PBEsol predicts that O6 Sn1 Sr2 Zr1 [C2/m] has an energy of mixing from SrSnO3 and SrZrO3 in the Imma structure of -17.67 meV/atom.